Within r²SCAN+rVV10, CsAcMnSe3 (space group Cmcm) is found to have a ⟨q_Bader⟩(Cs) of 0.81 e, a ⟨q_Bader⟩(Mn) of 1.03 e, a ⟨q_Bader⟩(Ac) of 1.99 e and a ⟨q_Bader⟩(Se) of -1.28 e.
Within r2SCAN meta-GGA, Mg2RuIrSn4 (space group Amm2) is found to have an average interband dielectric loss factor ε″ over the 800–2500 nm band of 25.
Sr3CuSb2O9 (space group C2/m, No. 12) was studied in r2SCAN meta-GGA, where its density of states effective mass for electrons equals 1.5 m₀, its conduction-band effective DOS at room temperature equals 4.5e+19 cm⁻³, its CB1–CB2 separation within the CBM spin channel equals 0.17 eV, its effective mass of a hole (m*h) equals 2.2 m₀, its DOS effective mass m*_DOS (holes) equals 5.0 m₀ and its hole effective density of states (Nv) at room temperature equals 2.8e+20 cm⁻³.
Al2Ge2O7 (space group P21/c, No. 14) was studied in r2SCAN meta-GGA, where its elastic shear modulus equals 68.9 GPa, its Young's modulus E equals 176 GPa, its Poisson's ratio equals 0.28, its density equals 4.14 g/cc, its inverse volume compressibility equals 129 GPa and its AU equals 0.28.
ScZr2AuN (space group P4/mmm, No. 123) was studied in r2SCAN meta-GGA, where its plasma energy equals 3.19 eV, its Fermi velocity vF (rms) equals 4.70 ×10⁵ m/s, its ρλ equals 23.9 ×10⁻¹⁶ Ω m², its smallest intraband plasma frequency equals 2.34 eV, its largest intraband plasma frequency equals 3.54 eV and its product of resistivity and electron mean free path along the most favourable axis equals 19.8 ×10⁻¹⁶ Ω m².
SrZn4Sn3 (space group P4/mmm, No. 123) was studied in r2SCAN meta-GGA, where its DOS at the Fermi level (SOC included) equals 0.27 per eV per atom.
Cu3Mo4O12 (space group R-3, No. 148) was studied in HSE06 hybrid DFT, where its max. abs. magnetic moment per Mo atom (within atomic spheres) equals 0.96 Bohr magnetons and its max. abs. magnetic moment per Cu atom (within atomic spheres) equals 0.61 Bohr magnetons.
NaZnAsO4·2H2O (space group P-1) was studied in r²SCAN shifted to the HSE06 gap, where its n∞ equals 1.61, its high-frequency dielectric constant equals 2.58, its refractive index at 589 nm equals 1.62, its Δn(λ → ∞) equals 0.038, its birefringence at 589 nm equals 0.039 and its Abbe number equals 50.
Within r2SCAN meta-GGA, Na6HF5 (space group C2/m, No. 12) is found to have an EFG tensor eigenvalue Vzz for H of 0.00 ×10²¹ V/m².
Within r2SCAN meta-GGA, TaVB4 (space group Immm, No. 71) is found to have a ⟨q_Bader⟩(Ta) of 1.60 e, a ⟨q_Bader⟩(V) of 1.27 e and a ⟨q_Bader⟩(B) of -0.72 e.
Within HSE06 hybrid DFT, LaYCu2Si2 (space group P-3m1, No. 164) is found to have a calculated energy gap of 0.00 eV.
Within r2SCAN meta-GGA, BaPdZn (space group P213) is found to have an ε2 at 3 eV excluding the intraband (Drude) term of 7.3 and an ε2 at 5 eV excluding the intraband (Drude) term of 3.7.